trigonal Mn₂Sb₂Te₅ (P3̄m1) (shear strain of +1.5% between the [11̄00] and [0001] directions) was studied in LDA, where its DOS near EF (about ±0.2 eV) equals 0.163 states/eV per atom, its electron spin polarization in an energy window around EF equals 21.82 % and its maximum spin magnetic moment on a single atom equals 4.623 Bohr magnetons.